Q: What does DD-r²SCAN give for the C–Zn complex (C$_{\mathrm{O}}$–Zn$_{\mathrm{Al}}$) in alpha-Al$_{2}$O$_{3}$ (No. 167) (global-minimum configuration found for each charge state) (remark: not checked against measurements)?
A: The (+2/+1) thermodynamic transition level above the valence band edge is 4.15 eV, the pressure derivative of the (+2/+1) level position above the valence-band maximum is -12 meV/GPa and the pressure coefficient of E$_{C}$ − ε(+2/+1) is 63 meV/GPa.

Q: What does DFT-HSE06 give for interstitial O in Mg3CdTe4 (P-43m) (an ordered alloy) (remark: a lower state may be missing; spin-orbit coupling matters here, and is left out; the host's gap may be too narrow; this method missed its lab check)?
A: The (+1/0) thermodynamic transition level above the valence band edge is 0.17 eV, the (+1/0) thermodynamic transition level below the conduction band edge is 2.59 eV, the (0/-2) thermodynamic transition level above the valence band edge is 1.40 eV and the (0/-2) thermodynamic transition level below the conduction band edge is 1.36 eV.

Q: What does DD-RSH-CAM give for an interstitial Au atom in sellaite (MgF$_{2}$) (remark: a lower state may be missing; spin-orbit coupling matters here, and is left out; less sure for a partly filled d or f shell; the carriers may be the host's own; a charge may not be stable; the host's gap may be too wide; the guest may have taken a host atom's site; this method missed its lab check)?
A: The (+3/+2) thermodynamic transition level above the valence band edge is 4.06 eV and the (+3/+2) thermodynamic transition level below the conduction band edge is 10.16 eV.

Q: What does HSE06 + a hydrogenic model with r²SCAN's band mass give for a Be-for-Al substitution in luzonite-type Ga$_{0.75}$Al$_{0.25}$As (chemically ordered alloy) (remark: not checked against measurements)?
A: The (0/-1) thermodynamic transition level above the valence band edge is 0.04 eV and the (0/-1) thermodynamic transition level below the conduction band edge is 1.63 eV.

Task: estimate the DFT-HSE06 result for Re on Ga's site in zinc-blende GaAs (F-43m) (in its lowest form at each charge).
Answer: (+1/0) thermodynamic transition level above the valence band edge 0.29 eV, pressure derivative of the (+1/0) level position above the valence-band maximum -16 meV/GPa and pressure coefficient of E$_{C}$ − ε(+1/0) 133 meV/GPa

Task: estimate the r²SCAN+rVV10 with HSE06 band edges + a hydrogenic model with r²SCAN's band mass result for a Pb-for-Sb substitution in BiSbTe$_{3}$ (No. 10) (chemically ordered alloy) (remark: an unsure finite-size correction; spin-orbit coupling matters here, and is left out; this method missed its lab check).
Answer: (0/-1) thermodynamic transition level above the valence band edge 0.00 eV and (0/-1) thermodynamic transition level below the conduction band edge 0.60 eV

Task: estimate the r²SCAN+rVV10 with HSE06 band edges result for a Cr-for-Al substitution in ordered AlSb$_{0.5}$As$_{0.5}$ (No. 115) (chemically ordered alloy) (remark: spin-orbit coupling matters here, and is left out; less sure for a partly filled d or f shell; this method missed its lab check).
Answer: (+1/0) thermodynamic transition level above the valence band edge 0.17 eV, (+1/0) thermodynamic transition level below the conduction band edge 1.16 eV, (0/-1) thermodynamic transition level above the valence band edge 1.00 eV and (0/-1) thermodynamic transition level below the conduction band edge 0.33 eV

Q: What does HISS give for a Fe-for-Si substitution in 3C-SiC (No. 216) (total magnetization (μB): 3 for q = +1, 4 for q = 0) (remark: this method missed its lab check)?
A: The (+1/0) thermodynamic transition level above the valence band edge is 0.62 eV and the (+1/0) thermodynamic transition level below the conduction band edge is 2.13 eV.

Q: What does HISS give for Ni on Ti's site in anatase TiO2 (I41/amd) (net spin 1 μB at charge +1 and 0 μB at charge 0) (remark: the same atoms are lower as another defect; the host itself traps this carrier about as well; this method missed its lab check)?
A: The (+1/0) thermodynamic transition level above the valence band edge is 1.40 eV and the (+1/0) thermodynamic transition level below the conduction band edge is 3.07 eV.

Task: estimate the DD-PBE0 on r²SCAN geometries result for a single La impurity atom in densified SiO$_{2}$ glass (mean of per-cell minimum-energy sites) (remark: not checked against measurements; the glass is a bond-switching model; charge or spin leaves the guest in some cells).
Answer: (+1/0) thermodynamic transition level above the valence band edge 7.66 eV

Q: What does r²SCAN with HSE06 band edges give for an interstitial Ag atom in corundum-type Ga$_{2}$O$_{3}$ (remark: a lower state may be missing; less sure for a partly filled d or f shell; an unsure finite-size correction; the host's gap may be too narrow)?
A: The (+3/+2) thermodynamic transition level above the valence band edge is 1.56 eV and the (+3/+2) thermodynamic transition level below the conduction band edge is 3.07 eV.

Q: What does DFT-HSE06 give for an interstitial Al atom in rhombohedral Sb$_{2}$Te$_{3}$ (No. 166) (remark: an unsure finite-size correction; a lower state may be missing; spin-orbit coupling matters here, and is left out; a charge may not be stable; this method missed its lab check)?
A: The (+3/+1) thermodynamic transition level above the valence band edge is 0.14 eV.

Q: What does DD-r²SCAN give for Li on Zn's site next to a vacancy of Se in zinc-blende ZnSe (F-43m) (in its lowest form at each charge) (remark: not checked against measurements)?
A: The (+1/-1) thermodynamic transition level above the valence band edge is 1.88 eV, the pressure derivative of the (+1/-1) level position above the valence-band maximum is -113 meV/GPa and the pressure coefficient of E$_{C}$ − ε(+1/-1) is 183 meV/GPa.

Task: estimate the DFT-HSE06 result for interstitial Co in MgZn3Se4 (P-43m) (an ordered alloy) (remark: a lower state may be missing; less sure for a partly filled d or f shell; the host's gap may be too narrow; this method missed its lab check).
Answer: (+2/+1) thermodynamic transition level above the valence band edge 0.76 eV and (+2/+1) thermodynamic transition level below the conduction band edge 1.88 eV

Task: estimate the DFT-HSE06 result for the La–H complex (La$_{\mathrm{Hf}}$–H$_{\mathrm{i}}$) in HfO$_{2}$ (No. 29) (global-minimum configuration found for each charge state) (remark: not checked against measurements).
Answer: (0/-2) thermodynamic transition level above the valence band edge 3.92 eV, pressure derivative of the (0/-2) level position above the valence-band maximum 4 meV/GPa and pressure coefficient of E$_{C}$ − ε(0/-2) 5 meV/GPa

Q: What does r²SCAN with HSE06 band edges give for a Cr-for-Mg substitution in ordered Mg$_{0.5}$Zn$_{0.5}$O (No. 26) (chemically ordered alloy) (remark: less sure for a partly filled d or f shell; a charge may not be stable; an unsure finite-size correction; the host's gap may be too narrow; this method missed its lab check)?
A: The (+3/+2) thermodynamic transition level above the valence band edge is 0.11 eV and the (+3/+2) thermodynamic transition level below the conduction band edge is 3.75 eV.

Task: estimate the r²SCAN with HSE06 band edges result for an interstitial P atom in β-YF$_{3}$ (remark: a lower state may be missing; an unsure finite-size correction; the host's gap may be too narrow).
Answer: (+5/+3) thermodynamic transition level above the valence band edge 3.51 eV, (+5/+3) thermodynamic transition level below the conduction band edge 6.74 eV, (+3/+1) thermodynamic transition level above the valence band edge 4.77 eV and (+3/+1) thermodynamic transition level below the conduction band edge 5.48 eV

Task: estimate the DD-r²SCAN result for Ge on Zr's site next to N on O's site in monoclinic ZrO2 (P21/c) (in its lowest form at each charge) (remark: its two charges lie on unlike sites or axes; not checked against measurements).
Answer: (+3/+1) thermodynamic transition level above the valence band edge 2.41 eV, pressure derivative of the (+3/+1) level position above the valence-band maximum -2 meV/GPa and pressure coefficient of E$_{C}$ − ε(+3/+1) 3 meV/GPa

Q: What does DD-RSH-CAM give for an Ag-for-Li substitution in ferroelectric LiNbO$_{3}$ (remark: a less sure level; less sure for a partly filled d or f shell)?
A: The (+4/+3) thermodynamic transition level above the valence band edge is 1.24 eV, the (+4/+3) thermodynamic transition level below the conduction band edge is 4.96 eV, the (+3/+2) thermodynamic transition level above the valence band edge is 1.63 eV and the (+3/+2) thermodynamic transition level below the conduction band edge is 4.56 eV.

Task: estimate the HSEsol result for a Pd-for-Sn substitution in rutile SnO$_{2}$ (No. 136) (global-minimum configuration found for each charge state) (remark: not checked against measurements).
Answer: (+1/0) thermodynamic transition level above the valence band edge 0.20 eV, pressure derivative of the (+1/0) level position above the valence-band maximum 2 meV/GPa and pressure coefficient of E$_{C}$ − ε(+1/0) 52 meV/GPa

Task: estimate the DD-RSH-CAM result for Pb on Ce's site in ceria (CeO2) (Fm-3m) (remark: spin-orbit coupling matters here, and is left out; r2SCAN misplaces the host's 4f levels; a charge may not be stable).
Answer: (+3/+2) thermodynamic transition level above the valence band edge 1.23 eV and (+3/+2) thermodynamic transition level below the conduction band edge 3.90 eV

Task: estimate the r²SCAN+rVV10 on r²SCAN geometries result for an additional ruthenium atom in the amorphous AlN matrix (mean of per-cell minimum-energy sites) (remark: not checked against measurements; a learned potential made the glass; charge or spin leaves the guest in some cells).
Answer: (+3/+2) thermodynamic transition level above the valence band edge 0.06 eV

Q: What does DFT-HSE06 give for a Mo-for-Zn substitution in ordered Mg$_{0.5}$Zn$_{0.5}$Se (No. 115) (chemically ordered alloy) (remark: less sure for a partly filled d or f shell; the host's gap may be too narrow)?
A: The (+2/+1) thermodynamic transition level above the valence band edge is 0.90 eV, the (+2/+1) thermodynamic transition level below the conduction band edge is 2.04 eV, the (+1/0) thermodynamic transition level above the valence band edge is 1.64 eV, the (+1/0) thermodynamic transition level below the conduction band edge is 1.30 eV, the (0/-1) thermodynamic transition level above the valence band edge is 2.70 eV and the (0/-1) thermodynamic transition level below the conduction band edge is 0.24 eV.

Q: What does DD-r²SCAN give for B on N's site in BN (F-43m) (net spin 0 μB at charge +2 and 1 μB at charge +1) (remark: the spin is unsure)?
A: The (+2/+1) thermodynamic transition level above the valence band edge is 0.64 eV and the (+2/+1) thermodynamic transition level below the conduction band edge is 6.04 eV.

Q: What does DD-RSH-CAM give for a Pd-for-Ti substitution in ordered PbZr$_{0.5}$Ti$_{0.5}$O$_{3}$ (No. 160) (remark: less sure for a partly filled d or f shell; a charge may not be stable)?
A: The (-2/-3) thermodynamic transition level above the valence band edge is 2.84 eV, the (-2/-3) thermodynamic transition level below the conduction band edge is 1.57 eV, the (-3/-4) thermodynamic transition level above the valence band edge is 2.90 eV and the (-3/-4) thermodynamic transition level below the conduction band edge is 1.52 eV.

Q: What does r²SCAN with HSE06 band edges give for Nb on Al's site in rhombohedral LaAlO3 (R-3c) (remark: less sure for a partly filled d or f shell; r2SCAN misplaces the host's 4f levels; the host's gap may be too narrow)?
A: The (+2/+1) thermodynamic transition level above the valence band edge is 4.02 eV, the (+2/+1) thermodynamic transition level below the conduction band edge is 1.30 eV, the (+1/0) thermodynamic transition level above the valence band edge is 4.51 eV, the (+1/0) thermodynamic transition level below the conduction band edge is 0.81 eV, the (0/-1) thermodynamic transition level above the valence band edge is 4.94 eV and the (0/-1) thermodynamic transition level below the conduction band edge is 0.38 eV.

Task: estimate the DD-r²SCAN result for the In–Se complex (In$_{\mathrm{Si}}$–Se$_{\mathrm{Si}}$) in diamond cubic Si (No. 227) (total magnetization (μB): 0 for q = +1, 1 for q = 0).
Answer: (+1/0) thermodynamic transition level above the valence band edge 0.88 eV and (+1/0) thermodynamic transition level below the conduction band edge 0.27 eV

Q: What does HISS give for the O–O complex (O$_{\mathrm{i}}$–O$_{\mathrm{i}}$) in InGaZnO$_{4}$ (No. 10) (cation-ordered cell, M = 0 μB at charge +2, M = 1 μB at charge +1, metastable structure in charge state +2) (remark: one charge is never the lowest (negative U); the pair isn't bound at some charges; this method missed its lab check)?
A: The (+2/+1) thermodynamic transition level above the valence band edge is 0.68 eV and the (+2/+1) thermodynamic transition level below the conduction band edge is 3.36 eV.

Task: estimate the DD-r²SCAN result for the C–S complex (C$_{\mathrm{Ge}}$–S$_{\mathrm{Ge}}$) in diamond-cubic Ge (No. 227) (total magnetization (μB): 1 for q = +1, 0 for q = 0).
Answer: (+1/0) thermodynamic transition level above the valence band edge 0.24 eV and (+1/0) thermodynamic transition level below the conduction band edge 0.46 eV

Q: What does DD-r²SCAN give for Al on Zr's site next to Ta on Hf's site in HfZrO4 (Pc) (an ordered alloy, in its lowest form at each charge) (remark: its two charges lie on unlike sites or axes; not checked against measurements)?
A: The (0/-1) thermodynamic transition level above the valence band edge is 5.27 eV, the pressure derivative of the (0/-1) level position above the valence-band maximum is 10 meV/GPa and the pressure coefficient of E$_{C}$ − ε(0/-1) is 3 meV/GPa.

Q: What does r²SCAN with HSE06 band edges give for interstitial Cu in InAl3As4 (P-43m) (an ordered alloy) (remark: a lower state may be missing; less sure for a partly filled d or f shell; a charge may not be stable)?
A: The (+1/0) thermodynamic transition level above the valence band edge is 1.96 eV, the (+1/0) thermodynamic transition level below the conduction band edge is 0.19 eV, the (0/-1) thermodynamic transition level above the valence band edge is 2.00 eV and the (0/-1) thermodynamic transition level below the conduction band edge is 0.15 eV.

Task: estimate the DFT-HSE06 result for the N–P complex (N$_{\mathrm{O}}$–P$_{\mathrm{Ge}}$) in alpha-quartz GeO$_{2}$ (global-minimum configuration found for each charge state) (remark: the pair may not be bound; not checked against measurements).
Answer: (+1/0) thermodynamic transition level above the valence band edge 2.01 eV, pressure derivative of the (+1/0) level position above the valence-band maximum 6 meV/GPa and pressure coefficient of E$_{C}$ − ε(+1/0) 50 meV/GPa